Calculated properties

Formula, Symmetry, System, Functional, Frequency below which heat is carried in 100 nm grains (50%) [cm-1], Frequency below which heat is carried in 100 nm grains (90%) [cm-1]
Gd6Cs2N2Te7, "C2/m, monoclinic", at a temperature of 600 K, r²SCAN+rVV10, 34, 314
SrCo3P3O12, "Imma, orthorhombic", at a temperature of 300 K, r²SCAN+U, 80, 237
GaNaK2As2, "Ibam, orthorhombic", at a temperature of 300 K, r²SCAN+rVV10, 50, 136
strontium gallium tantalate (Sr2GaTaO6), "C2/m, monoclinic", at a temperature of 300 K, r²SCAN, 145, 356
copper(II) tantalate (CuTa2O6), "P-1, triclinic", at a temperature of 600 K, r²SCAN, 78, 340
Zr5Te6, P-3m1, at 300 K, r²SCAN+rVV10, 50, 112
ZrGeTe4, "Cmc21, orthorhombic", at a temperature of 600 K, r²SCAN+rVV10, 40, 78
monoclinic lanthanum cobalt manganite, -, at a temperature of 600 K, r²SCAN+U, 63, 313
Ca2AsI, R-3m, at 300 K, r²SCAN+rVV10, 64, 185
AlCoMnTa, "F-43m, cubic", at a temperature of 600 K, r²SCAN, 106, 264
BiNiLa, "F-43m, cubic", at a temperature of 300 K, r²SCAN, 68, 98
terbium disulfide (TbS2), "P21/c, monoclinic", at a temperature of 300 K, r²SCAN, 66, 160
PdGd2BaO5, "P4/mbm, tetragonal", at a temperature of 300 K, r²SCAN, 82, 330
ordered Cd0.5Zn0.5O, "P3m1, trigonal", at a temperature of 300 K, r²SCAN, 74, 163
petedunnite (CaZnSi2O6), C2/c, at 600 K, r²SCAN, 115, 529
BaLiP, "P63/mmc, hexagonal", at a temperature of 600 K, r²SCAN+rVV10, 53, 184